| Formula | Space group | Case | Functional | Remark | Result |
|---|---|---|---|---|---|
| cubic boron nitride | - | antisite boron on the nitrogen sublattice, charge -1, spin 1/2, about C3v symmetry | PBEsol on HSE06 geometries | - | total net spin on boron atoms 0.76 electrons; total net spin on nitrogen atoms 0.24 electrons |
| wurtzite GaN | P63mc | B on Ga's site next to Fe on Ga's site, charge +1, spin 3, about C1 symmetry | DD-PBE0 on HSE06 geometries | a state with opposed spins is lower; not HSE06's ground state | total net spin on boron atoms 0.01 electrons; total net spin on iron atoms 4.08 electrons; total net spin on gallium atoms 0.10 electrons; total net spin on nitrogen atoms 1.81 electrons |